Calculated properties

Calculations on the second transition state for hydrolysis of the Si–O bond in the SiO2 cluster model Si(OH)3-OSi(OH)2F in water (3 further explicit waters, in pure water, associative path; at this point: H transfer) with ωB97M-V/SMD//B3LYP-D4 yield a Wiberg bond order between the central Si and the leaving O of 0.55, an intrinsic atomic orbital partial charge on the central silicon atom of 1.89 e and an IAO partial charge of the leaving oxygen atom of -1.04 e. With r2SCAN molecular dynamics, we obtain for the recoil ejection of O from the surface of O/Ru(10-10) at a coverage of 13.1 atoms/nm² (topmost O, bonded to 2 Ru atoms of the slab, initial velocity along the outward normal, 0.92 nm² supercell, T = 0 K) (remark: not checked against measurements) an estimated residual outward kinetic energy of O after escape, for a recoil energy of 5.101 eV of 0.18 eV and an estimated residual outward kinetic energy of O after escape, for a recoil energy of 7.005 eV of 2.11 eV. With TASK on r2SCAN+rVV10 geometries, we obtain for 2H-WSe2 (P63/mmc) with V on 12.5% of the W sites (2.0×10²¹ cm⁻³) (bulk layered crystal, periodic array of neutral dopants, at the undoped r2SCAN+rVV10 lattice, no spin-orbit coupling) (remark: not checked against measurements) a rigid-band Fermi energy measured downward from the valence band edge of the dopant-free host at matched hole density of 0.460 eV and a N(EF) of the undoped host with rigid bands at the same hole concentration of 1.1e+22 per eV per cm³. With DFT (PBEsol), we obtain for the step along [01-1] (that of faces tilted towards (111)) on the (211) surface of W [Im-3m] (unreconstructed, one layer high, from the vicinal (533) surface with terraces 14.6 Å wide) (remark: the same calculation in r2SCAN+rVV10 missed its lab check; not converged with the slab's thickness or the k-mesh; depends on the convention for the terraces' area, here their perpendicular projection) an energy to form one repeat length of step edge of 405 meV and a formation energy per unit length of step edge of 90.6 meV/Å. Calculations on Zr at the coincidence interface of Ru(0001) with Ti-terminated TiN(111) (one solute atom per 1.01 nm², matched at 16:13 surface cells, rotated by 13.9°, TiN strained by 0.3% and 0.3%) with DFT (PBEsol) (remark: the same calculation in r2SCAN missed its lab check; an idealized interface, with no sites tried inside the TiN; the conductor would break within itself first) yield a change in ideal work of separation per segregant atom, Rice-Wang thermodynamic model, segregant on the Ru fracture surface (negative if embrittling) of -1.32 eV. With RPBE//rev-vdW-DF2, we obtain for the decomposition of surface-bound MoOBr to surface-bound MoBr and O on Si-terminated Mo3Si(110) bearing an O precoverage of 8.9 per nm² (1.35 nm² of surface per periodic cell) (remark: this method puts whole depositions too far uphill; the surface itself rearranges; the layer rearranges into a lower form than its reference; the layer has a lower arrangement that the search missed) an energy change of the surface reaction, each species adsorbed on its own of -0.18 eV. Calculations on an In atom (with a share of the trapped electrons; neighbours O at 2.21, 2.25, 2.25 and 2.35 Å; nearest metal In at 2.86 Å; 1.75 Å from the defect) at an O vacancy (charge 0; the missing O was bonded to 2 In and 1 Zn; nearest metals In at 1.8 Å, Zn at 2.0 Å, In at 2.1 Å, In at 3.5 Å and Ga at 3.5 Å) in amorphous In-Ga-Zn oxide (In:Ga:Zn = 4:2:3) with r2SCAN ΔSCF (remark: not checked against measurements; a learned potential made the glass) yield a XPS chemical shift ΔEb of the In 3d level relative to its mean in the defect-free film of -0.19 eV. Calculations on the reaction SiH2(g) + Cl* → SiH2Cl* (insertion in a surface bond) at a surface Sn atom next to Ge on chlorine-passivated germanium (001) surface with 2×1 periodicity (cell cross-section 2.56 nm² parallel to the surface) with r2SCAN+rVV10 yield a transition-state interatomic distance of the Si–Sn bond made in the reaction of 2.59 angstrom, a transition-state interatomic distance of the Si–Cl bond made in the reaction of 2.98 angstrom, a transition-state interatomic distance of the Sn–Cl bond broken in the reaction of 3.00 angstrom and a lower bound on the magnitude of the imaginary frequency at the transition state of 27 cm-1. Calculations on polar orthorhombic (Pca21) ZrO2 with Al on 3.12% of the cation sites and Cl on 1.56% of the anion sites (stress-free, one quasi-random Zr31AlO63Cl cell, single domain, axis 1 the long one and 3 along the polarization as counted from fluorite) with DFT (PBEsol) (remark: not checked against measurements) yield a piezoelectric strain constant d33 of -2.8 pm/V, a piezoelectric strain constant d31 of -3.8 pm/V, a piezoelectric strain constant d32 of -3.2 pm/V, a piezoelectric strain constant d15 of -4.5 pm/V, a piezoelectric strain constant d24 of 9.2 pm/V and an effective piezoelectric coefficient d33,f of a clamped film along c of -4.90 pm/V. Calculations on a single Ag adatom on monolayer h-BN under 3% of biaxial tension with DFT (PBEsol) (remark: the same calculation in r2SCAN+rVV10 missed its lab check on barriers; the search for paths was incomplete) yield a lowest hopping diffusion barrier of 0.027 eV. Calculations on a Ga atom (bonded to 4 O; 2.75 Å from the defect) at interstitial H (charge +1; as a hydroxyl; nearest metals Ga at 2.4 Å, Ga at 2.5 Å, Ga at 2.7 Å, Ga at 2.7 Å and In at 3.5 Å) in amorphous ternary oxide containing indium and gallium in a mole ratio of 1 to 5 with r2SCAN meta-GGA (remark: such values missed their lab check; a learned potential made the glass; includes a lasting rearrangement of the glass) yield a C_Q(⁷¹Ga) of -16.0 MHz and an asymmetry ηQ of the quadrupole coupling tensor of 0.38. With r2SCAN-D4/SMD//B3LYP-D4, we obtain for Hf–N bond cleavage in Hf(OH)3-NH2 (a cluster model of an oxidized hafnium nitride surface) by HCl in aqueous solution (3 more waters included explicitly, 1 mol dm⁻³ etchant with its components already associated, metal first takes up the new ligand) (remark: this method missed its lab check; includes the metal's uptake of water; the metal may hold too few waters) a Gibbs free energy of association of the separated reactants into the reactant complex at 25 °C of -153.7 kJ/mol, a Gibbs energy of activation Δ‡G for TS1 measured from the isolated reactants (formation of the Hf-Cl bond, 25 °C) of -112.5 kJ/mol, an intermediate free energy referenced to the free reactants (bond not yet broken, entering group other than water bonded to the metal, 25 °C) of -149.6 kJ/mol, a Gibbs free energy of TS2 (Hf–N bond cleavage with H transfer) relative to the separated reactants at 25 °C of -93.6 kJ/mol and a free energy of the product complex with respect to the isolated reactants at 25 °C of -151.0 kJ/mol. Calculations on a Si atom (bonded to 2 N and 2 C) of intact adsorbed SiMe2(NMe2)2 on amorphous HfO2 with 6.7 F per nm² (coverage 0.84 per nm²) with r2SCAN ΔSCF on r2SCAN+rVV10 geometries (remark: not checked against measurements; one small patch, and a learned potential made the glass; the surface is metastable, as it has a lower form) yield a Si 2p3/2 binding energy shift with respect to Si bound to 2 N and 2 C in gas-phase bis(dimethylamino)dimethylsilane of 1.55 eV, an initial-state part of the Si 2p3/2 shift (relative to Si bonded to 2 N and 2 C in gaseous SiMe2(NMe2)2) of 2.58 eV and a final-state (screening) part of the Si 2p3/2 shift (relative to Si bonded to 2 N and 2 C in gaseous SiMe2(NMe2)2) of -1.03 eV. Calculations on interstitial F complexed with interstitial O in zinc blende GeSi (ordered alloy, charge state +1, Cs symmetry) with PBEsol at r2SCAN's lattice yield an O–Si bond length at the defect (64-site supercell, single k-point) of 1.625 angstrom and a F–Si bond length at the defect (64-site supercell, single k-point) of 1.688 angstrom. Calculations on an O atom (bonded to 2 Ga and 1 Zn at 1.86 to 1.93 Å) in amorphous Ga-Zn oxide (Ga:Zn = 5:1) (defect-free, quenched sample 7) with HSE06 on r2SCAN geometries (remark: such values missed their lab check; a learned potential made the glass) yield a C_Q(¹⁷O) of 5.69 MHz. With r2SCAN meta-GGA, we obtain for zinc blende AlN co-doped with 16.7% Ga and 16.7% La on the cation sites (zero pressure, one Al32Ga8La8N48 SQS) (remark: not checked against measurements) a lattice constant a of 4.582 angstrom.